Simulation summary

| Formula | Case | Method | Remark | Oxygen-17 isotropic hyperfine coupling (HFC) [MHz] | Smallest-magnitude principal component of the oxygen-17 hyperfine interaction [MHz] | Oxygen-17 principal hyperfine parameter A of intermediate magnitude [MHz] | Largest-magnitude principal value of the ¹⁷O hyperfine tensor [MHz] |
|---|---|---|---|---|---|---|---|
| non-crystalline InGaZnO4 | O atom (neighbours Ga at 1.85 Å (which has 3 O), Zn at 2.01 Å (4 O), Zn at 2.04 Å (4 O), Zn at 2.12 Å (5 O); 3.21 Å from the defect) at an O vacancy (charge +1; the missing O was bonded to 2 In, 1 Ga and 1 Zn; nearest metals Ga at 1.7 Å, In at 2.4 Å, Zn at 2.6 Å, In at 2.8 Å and Zn at 3.2 Å) | HSE06 on r2SCAN geometries | not checked against measurements; a learned potential made the glass; this form is never the stable one in HSE06 | -48.1 | -38.8 | -39.3 | -66.3 |
| a-InZnO (In:Zn = 1:1) | O atom (neighbours Zn at 2.04 Å (which has 4 O), In at 2.21 Å (5 O), In at 2.26 Å (5 O), In at 2.34 Å (6 O); 3.02 Å from the defect) at an O vacancy (charge +1; the missing O was bonded to 2 In and 3 Zn; nearest metals Zn at 1.9 Å, In at 2.2 Å, Zn at 2.4 Å, Zn at 2.6 Å and In at 2.6 Å) | HSE06 on r2SCAN geometries | not checked against measurements; a learned potential made the glass; it may ionize in a larger cell; this form is never the stable one in HSE06 | -51.1 | -42.2 | -42.3 | -68.6 |
| amorphous Ga-Zn oxide (Ga:Zn = 1:1) | O atom (neighbours Ga at 1.83 Å (which has 3 O), Ga at 1.87 Å (4 O), Zn at 2.04 Å (4 O); 1.96 Å from the defect) at an O vacancy holding one H (charge 0; as H on metal; the missing O was bonded to 2 Ga and 1 Zn; nearest metals Zn at 1.9 Å, Ga at 1.9 Å, Ga at 2.3 Å, Zn at 3.3 Å and Ga at 3.3 Å) | HSE06 on r2SCAN geometries | not checked against measurements; a learned potential made the glass; this form is never the stable one in HSE06 | -44.4 | -29.5 | -30.2 | -73.5 |
| amorphous In-Ga-Zn oxide (In:Ga:Zn = 1:3:2) | O atom (neighbours Zn at 1.83 Å (which has 3 O), Ga at 1.85 Å (4 O), In at 2.30 Å (5 O); 2.68 Å from the defect) at an O vacancy (charge +1; the missing O was bonded to 2 In and 2 Zn; nearest metals In at 1.9 Å, In at 2.3 Å, Zn at 2.3 Å, Zn at 2.4 Å and Zn at 3.4 Å) | LAK on r2SCAN geometries | not checked against measurements; a learned potential made the glass; this form is never the stable one in HSE06 | -121 | -114 | -115 | -133 |
| amorphous multicomponent oxide with In, Ga and Zn cations in a mole ratio of 1:1:4 | O atom (neighbours Zn at 2.01 Å (which has 4 O), Zn at 2.03 Å (4 O), Zn at 2.03 Å (4 O), Zn at 2.04 Å (4 O); 1.97 Å from the defect) at an O vacancy (charge +1; the missing O was bonded to 4 Zn; nearest metals Zn at 1.8 Å, Zn at 1.9 Å, Zn at 2.0 Å, Zn at 3.0 Å and Zn at 3.3 Å) | LAK on r2SCAN geometries | not checked against measurements; a learned potential made the glass; it may ionize in a larger cell; this form is never the stable one in HSE06 | -51.4 | -46.5 | -46.8 | -60.7 |
| a-InZnO (In:Zn = 1:5) | O atom (neighbours Zn at 2.00 Å (which has 4 O), Zn at 2.04 Å (4 O), Zn at 2.16 Å (4 O), In at 2.19 Å (5 O); 2.37 Å from the defect) at interstitial H (charge 0; as H on metal; nearest metals Zn at 1.6 Å, Zn at 1.8 Å, In at 2.7 Å, Zn at 2.9 Å and Zn at 2.9 Å) | r2SCAN meta-GGA | a learned potential made the glass; the structure isn't a minimum in HSE06; this form is never the stable one in HSE06 | -41.0 | -19.4 | -19.6 | -83.9 |
| amorphous In-Ga-Zn oxide (In:Ga:Zn = 10:1:1) | O atom (neighbours In at 2.11 Å (which has 4 O), In at 2.18 Å (6 O), In at 2.24 Å (6 O), In at 2.49 Å (7 O); 3.71 Å from the defect) at an O vacancy (charge +1; the missing O was bonded to 4 In; nearest metals In at 2.2 Å, In at 2.3 Å, In at 2.4 Å and In at 2.7 Å) | LAK on r2SCAN geometries | not checked against measurements; a learned potential made the glass; it may ionize in a larger cell; this form is never the stable one in HSE06 | -25.2 | -18.5 | -18.6 | -38.5 |
| amorphous Ga2O3 | O atom (neighbours Ga at 1.77 Å (which has 4 O), Ga at 1.78 Å (3 O); 3.28 Å from the defect) at an O vacancy (charge +1; the missing O was bonded to 4 Ga; nearest metals Ga at 1.7 Å, Ga at 2.1 Å, Ga at 2.2 Å, Ga at 2.3 Å and Ga at 3.3 Å) | LAK on r2SCAN geometries | not checked against measurements; a learned potential made the glass; this form is never the stable one in HSE06 | -29.0 | -18.8 | -19.6 | -48.4 |
| a-GaZnO (Ga:Zn = 5:1) | O atom (neighbours Ga at 1.84 Å (which has 3 O), Ga at 1.85 Å (4 O), Zn at 2.05 Å (5 O); 3.24 Å from the defect) at an O vacancy (charge +1; the missing O was bonded to 2 Ga and 1 Zn; nearest metals Ga at 1.8 Å, Zn at 2.0 Å, Ga at 2.7 Å, Ga at 3.2 Å and Ga at 3.7 Å) | HSE06 on r2SCAN geometries | not checked against measurements; a learned potential made the glass; this form is never the stable one in HSE06 | -39.7 | -30.2 | -31.0 | -57.8 |
| amorphous In-Ga oxide (In:Ga = 3:1) | O atom (neighbours Ga at 1.88 Å (which has 4 O), Ga at 1.88 Å (3 O), In at 2.13 Å (6 O); 2.85 Å from the defect) at an O vacancy (charge +1; the missing O was bonded to 2 In and 1 Ga; nearest metals Ga at 1.8 Å, In at 2.1 Å, In at 2.7 Å, In at 2.9 Å and In at 3.7 Å) | r2SCAN meta-GGA | not checked against measurements; a learned potential made the glass; this form is never the stable one in HSE06 | -63.8 | -51.4 | -51.5 | -88.7 |
| amorphous multicomponent oxide with In, Ga and Zn cations in a mole ratio of 2:1:2 | O atom (neighbours Ga at 1.95 Å (which has 5 O), Zn at 2.08 Å (4 O), In at 2.15 Å (4 O), In at 2.46 Å (6 O); 2.68 Å from the defect) at an O vacancy (charge +1; the missing O was bonded to 1 In, 1 Ga and 1 Zn; nearest metals Ga at 1.7 Å, Zn at 2.0 Å, In at 2.1 Å, In at 3.3 Å and Zn at 3.4 Å) | r2SCAN meta-GGA | not checked against measurements; a learned potential made the glass; the structure isn't a minimum in HSE06; this form is never the stable one in HSE06 | -52.5 | -36.6 | -37.1 | -83.7 |
| amorphous multicomponent oxide with In, Ga and Zn cations in a mole ratio of 1:4:1 | O atom (neighbours Zn at 1.97 Å (which has 4 O), Zn at 2.00 Å (5 O), Ga at 2.03 Å (5 O), In at 2.35 Å (4 O); 3.25 Å from the defect) at an O vacancy holding one H (charge 0; as H on metal; the missing O was bonded to 1 In, 1 Ga and 1 Zn; nearest metals Ga at 1.7 Å, In at 1.8 Å, Zn at 2.1 Å, Ga at 3.5 Å and Zn at 3.6 Å) | HSE06 on r2SCAN geometries | not checked against measurements; a learned potential made the glass; it may ionize in a larger cell; this form is never the stable one in HSE06 | -65.8 | -55.8 | -56.0 | -85.5 |
| amorphous multicomponent oxide with In, Ga and Zn cations in a mole ratio of 3:1:2 | O atom (neighbours Ga at 1.85 Å (which has 3 O), In at 2.17 Å (6 O), In at 2.22 Å (6 O); 3.18 Å from the defect) at an O vacancy (charge +1; the missing O was bonded to 2 In, 1 Ga and 1 Zn; nearest metals Ga at 1.8 Å, In at 2.2 Å, In at 2.6 Å, Zn at 2.7 Å and Ga at 3.7 Å) | HSE06 on r2SCAN geometries | not checked against measurements; a learned potential made the glass; it may ionize in a larger cell; this form is never the stable one in HSE06 | -47.6 | -36.8 | -37.5 | -68.6 |
| amorphous In-Ga-Zn oxide (In:Ga:Zn = 1:3:6) | O atom (neighbours Ga at 1.78 Å (which has 3 O), Zn at 1.90 Å (4 O), Zn at 1.97 Å (5 O); 2.91 Å from the defect) at an O vacancy (charge +1; the missing O was bonded to 1 Ga and 3 Zn; nearest metals Ga at 1.8 Å, Zn at 1.9 Å, Zn at 2.1 Å, Zn at 2.6 Å and Zn at 3.3 Å) | HSE06 on r2SCAN geometries | not checked against measurements; a learned potential made the glass; this form is never the stable one in HSE06 | -35.7 | -19.9 | -20.2 | -67.1 |
| amorphous In-Ga-Zn oxide (In:Ga:Zn = 1:2:1) | O atom (neighbours Ga at 1.91 Å (which has 3 O), In at 2.16 Å (6 O), In at 2.26 Å (5 O); 2.95 Å from the defect) at an O vacancy (charge +1; the missing O was bonded to 1 In, 2 Ga and 1 Zn; nearest metals Ga at 1.8 Å, In at 1.9 Å, Ga at 2.5 Å, Zn at 2.6 Å and Ga at 3.8 Å) | HSE06 on r2SCAN geometries | not checked against measurements; a learned potential made the glass; this form is never the stable one in HSE06 | -51.8 | -38.2 | -38.6 | -78.5 |
| amorphous In-Zn oxide (In:Zn = 1:3) | O atom (neighbours Zn at 2.00 Å (which has 5 O), Zn at 2.03 Å (4 O), Zn at 2.03 Å (5 O), In at 2.11 Å (5 O); 2.57 Å from the defect) at interstitial H (charge 0; as H on metal; nearest metals Zn at 1.7 Å, Zn at 2.1 Å, Zn at 2.5 Å, Zn at 2.8 Å and Zn at 3.1 Å) | r2SCAN meta-GGA | a learned potential made the glass; the structure isn't a minimum in HSE06; this form is never the stable one in HSE06 | -27.0 | -9.6 | -9.7 | -61.6 |
| a-InZnO (In:Zn = 1:2) | O atom (neighbours Zn at 2.00 Å (which has 4 O), Zn at 2.06 Å (5 O), In at 2.13 Å (5 O), In at 2.19 Å (6 O); H at 2.25 Å; 2.24 Å from the defect) at interstitial H (charge 0; as H on metal; nearest metals Zn at 1.8 Å, Zn at 1.8 Å, Zn at 1.9 Å, Zn at 2.8 Å and In at 3.2 Å) | HSE06 on r2SCAN geometries | a learned potential made the glass; this form is never the stable one in HSE06 | -37.0 | -18.5 | -18.8 | -73.7 |
| amorphous multicomponent oxide with In, Ga and Zn cations in a mole ratio of 5:1:3 | O atom (neighbours Ga at 1.81 Å (which has 4 O), Zn at 1.94 Å (4 O), In at 2.27 Å (5 O); 2.98 Å from the defect) at an O vacancy (charge +1; the missing O was bonded to 4 In; nearest metals In at 2.0 Å, In at 2.0 Å, In at 2.3 Å, In at 3.6 Å and In at 3.7 Å) | r2SCAN meta-GGA | not checked against measurements; a learned potential made the glass; it may ionize in a larger cell; this form is never the stable one in HSE06 | -49.4 | -40.9 | -41.2 | -66.2 |
| amorphous multicomponent oxide with In, Ga and Zn cations in a mole ratio of 5:1:6 | O atom (neighbours Zn at 1.88 Å (which has 4 O), Zn at 1.94 Å (4 O), Zn at 2.00 Å (4 O), In at 2.20 Å (6 O); 2.39 Å from the defect) at interstitial H (charge 0; as H on metal; nearest metals Zn at 1.7 Å, In at 2.3 Å, In at 2.5 Å, In at 3.1 Å and Zn at 3.2 Å) | HSE06 on r2SCAN geometries | a learned potential made the glass; the structure isn't a minimum in HSE06; this form is never the stable one in HSE06 | -29.3 | -10.9 | -11.0 | -65.9 |
| a-InGaO (In:Ga = 1:1) | O atom (neighbours Ga at 1.94 Å (which has 4 O), Ga at 2.04 Å (5 O), In at 2.05 Å (3 O); 3.24 Å from the defect) at an O vacancy holding one H (charge 0; as H on metal; the missing O was bonded to 3 Ga; nearest metals Ga at 1.8 Å, In at 2.0 Å, Ga at 2.7 Å, Ga at 3.3 Å and Ga at 3.4 Å) | HSE06 on r2SCAN geometries | not checked against measurements; a learned potential made the glass; this form is never the stable one in HSE06 | -18.3 | -8.1 | -8.6 | -38.2 |
| a-GaZnO (Ga:Zn = 1:5) | O atom (neighbours Zn at 1.94 Å (which has 3 O), Zn at 1.97 Å (4 O), Zn at 2.05 Å (4 O), Zn at 2.14 Å (4 O); 2.52 Å from the defect) at interstitial H (charge 0; as H on metal; nearest metals Zn at 1.7 Å, Zn at 1.7 Å, Zn at 2.4 Å, Ga at 3.0 Å and Ga at 3.3 Å) | LAK on r2SCAN geometries | a learned potential made the glass; this form is never the stable one in HSE06 | -39.9 | -14.3 | -15.2 | -90.3 |
| amorphous multicomponent oxide with In, Ga and Zn cations in a mole ratio of 2:3:1 | O atom (neighbours Ga at 1.84 Å (which has 4 O), In at 2.12 Å (4 O), In at 2.24 Å (6 O); 3.26 Å from the defect) at an O vacancy (charge +1; the missing O was bonded to 2 In and 1 Ga; nearest metals In at 1.7 Å, Ga at 1.8 Å, In at 2.5 Å, Ga at 2.9 Å and Zn at 3.0 Å) | r2SCAN meta-GGA | not checked against measurements; a learned potential made the glass; this form is never the stable one in HSE06 | -45.4 | -30.9 | -30.9 | -74.4 |
| amorphous In-Ga oxide (In:Ga = 1:5) | O atom (neighbours Ga at 1.86 Å (which has 4 O), Ga at 1.87 Å (3 O), Ga at 1.99 Å (4 O); 3.68 Å from the defect) at an O vacancy holding one H (charge 0; as H on metal; the missing O was bonded to 1 In and 2 Ga; nearest metals In at 1.9 Å, Ga at 2.0 Å, Ga at 2.3 Å, Ga at 3.2 Å and Ga at 3.6 Å) | HSE06 on r2SCAN geometries | not checked against measurements; a learned potential made the glass; this form is never the stable one in HSE06 | -77.0 | -60.0 | -61.0 | -109 |
| a-GaZnO (Ga:Zn = 2:1) | O atom (neighbours Ga at 1.79 Å (which has 3 O), Zn at 1.91 Å (4 O), Zn at 2.07 Å (4 O); 1.72 Å from the defect) at an O vacancy holding one H (charge 0; as H on metal; the missing O was bonded to 2 Ga and 1 Zn; nearest metals Zn at 1.6 Å, Ga at 1.9 Å, Ga at 2.2 Å, Zn at 3.3 Å and Zn at 3.6 Å) | HSE06 on r2SCAN geometries | not checked against measurements; a learned potential made the glass; this form is never the stable one in HSE06 | -26.0 | -7.0 | -7.4 | -63.6 |